Computed values

Task: estimate the HSE06 result for a substitutional fluorine impurity (F_O) in an amorphous oxide of Ga and Zn in the atomic ratio 2:1 (3-fold O site, pre-defect distances 1.84/1.88 Å to Ga and 1.96 Å to Zn) (remark: a learned potential made the glass; not checked against measurements; one site in one model; one of its charges may have a lower form; includes a lasting rearrangement of the glass).
Answer: Ec − ε(-1/+1) -0.47 eV

Task: estimate the DD-RSH-CAM result for Cu on Ge's site in GeSi3 (P-4m2) (an ordered alloy) (remark: less sure for a partly filled d or f shell; a charge may not be stable; this method missed its lab check).
Answer: Ec − ε(-2/-1) 0.02 eV

Q: What does r2SCAN give for H at an interstitial site in amorphous In-Mg oxide (In:Mg = 5:1 at. ratio) (number of atoms: 145, sample index: 2) (remark: a learned potential made the glass; not checked against measurements; the RPA puts such levels lower in energy)?
A: The charge transition level ε(+1/-1) below the CBM using the lowest-energy site of each charge state (-1 state restricted to the hydride) is -1.32 eV.

Q: What does HSE06 (relaxed in HSE06) give for amorphous indium tungsten zinc oxide (In:W:Zn = 3:1:2 in atomic ratio) with interstitial hydrogen (number of atoms: 155, sample index: 4) (remark: a learned potential made the glass; not checked against measurements; the RPA puts such levels lower in energy)?
A: The charge transition level ε(+1/-1) below the CBM using the lowest-energy site of each charge state (-1 state restricted to the hydride) is -0.54 eV and the (+1/-1) charge transition level below the conduction band minimum, between the most stable site of each charge state is -0.06 eV.

Q: What does DD-PBE0 give for H at an interstitial site in amorphous Sn-Zn oxide (Sn:Zn = 2:1 at. ratio) (site average) (remark: a learned potential made the glass; not checked against measurements)?
A: The conduction band minimum minus the (+1/-1) transition level (hydride centers only at charge -1) is -0.87 eV.

Q: What does DD-PBE0 give for a substitutional nitrogen impurity (N_O) in an amorphous oxide of Ga and Zn in the atomic ratio 1:1 (site average) (remark: a learned potential made the glass; not checked against measurements, and a related check on crystals missed; a single hole may be bound too weakly)?
A: The Ec − ε(0/+1) is 2.18 eV, the Ec − ε(-1/0) is 1.74 eV, the ε(0/+1) − Ev is 2.03 eV and the ε(-1/0) − Ev is 2.47 eV.

Task: estimate the HSE06 (relaxed in HSE06) result for the O-site Cl dopant in amorphous InGaZnO (In/Ga/Zn = 5/1/6) (first shell of the O site before the defect is introduced: Ga at 1.87 Å, Zn at 2.02, 2.10 and 2.14 Å) (remark: a learned potential made the glass; not checked against measurements; one site in one model; one of its charges may have a lower form; may include the glass's own relaxation; includes a lasting rearrangement of the glass).
Answer: Ec − ε(-1/+1) -1.03 eV

Task: estimate the HSE06 result for Cl on O's site in amorphous In-Zn oxide (In:Zn = 1:5) (mean over sites) (remark: a learned potential made the glass; not checked against measurements; some sites trap no further electrons; some of its traps are shallow in r2SCAN, and may ionise in a larger cell).
Answer: Ec − ε(-1/+1) -1.17 eV

Q: What does HISS give for a substitutional nitrogen impurity (N_O) in an amorphous oxide of Ga and Zn in the atomic ratio 1:2 (3-fold O site, pre-defect distances 1.86/1.88 Å to Ga and 1.96 Å to Zn) (remark: a learned potential made the glass; not checked against measurements, and a related check on crystals missed; a single hole may be bound too weakly; one site in one model)?
A: The Ec − ε(0/+1) is 2.18 eV, the Ec − ε(-1/0) is 1.46 eV, the ε(0/+1) − Ev is 1.48 eV and the ε(-1/0) − Ev is 2.20 eV.

Q: What does r2SCAN give for interstitial oxygen in low-density amorphous InGaZnO4 (5.53 g/cm³) (site hosting a peroxide anion at net defect charge 0, cation–O distances 1.87 Å (Ga) and 1.95 Å (Zn) for one atom, 1.96 and 2.19 Å (both Zn) for the other) (remark: a learned potential made the glass; not checked against measurements, and a related check on crystals missed; a single hole may be bound too weakly; one site in one model; includes a lasting rearrangement of the glass; the holes would rather be in the valence band)?
A: The Ec − ε(-1/0) is 1.79 eV and the ε(-1/0) − Ev is -0.29 eV.

Q: What does HSE06 give for S-site I in 2H-MoS2 (remark: this method missed its lab check)?
A: The Ec − ε(0/+1) is 0.42 eV.

Q: What does r2SCAN give for F on O's site in amorphous In-Zn oxide (In:Zn = 2:1) (at an O site originally bonded to Zn at 1.89 Å, Zn at 1.98 Å, In at 2.15 Å, In at 2.18 Å) (remark: a learned potential made the glass; not checked against measurements; one site in one model; one of its charges may have a lower form; includes a lasting rearrangement of the glass; in a larger cell the conduction band may take its electrons)?
A: The Ec − ε(-1/+1) is -1.60 eV.

Task: estimate the DD-RSH-CAM result for O-site Si in rhombohedral LiNbO3 (R3c, rhombohedral).
Answer: Ec − ε(-2/-1) 0.33 eV

Q: What does DD-PBE0 give for oxygen vacancy (V_O) in a-In2O3 (number of atoms: 180, sample index: 6) (remark: a learned potential made the glass; not checked against measurements)?
A: The (+2/0) charge transition level below the conduction band minimum, between the most stable site of each charge state is -0.36 eV.

Task: estimate the r2SCAN result for the O-site F dopant in amorphous InGaZnO (In/Ga/Zn = 1/3/6) (first shell of the O site before the defect is introduced: Ga at 1.93 Å, Zn at 1.96, 1.99 and 2.05 Å) (remark: a learned potential made the glass; not checked against measurements; one site in one model; one of its charges may have a lower form; includes a lasting rearrangement of the glass; in a larger cell the conduction band may take its electrons).
Answer: Ec − ε(-1/+1) -1.30 eV

Q: What does r2SCAN give for oxygen vacancy (V_O) in amorphous aluminum tin zinc oxide with Al:Sn:Zn = 1:2:4 (site average) (remark: a learned potential made the glass; not checked against measurements; the RPA puts such levels lower in energy)?
A: The Ec − ε(0/+2) is 0.06 eV, the +2/0 defect level depth below the conduction band edge (positive = below EC), after any hop to a lower-energy site in each charge state is -0.05 eV and the +2/0 transition level below the conduction band, with both charges kept at one site is 0.14 eV.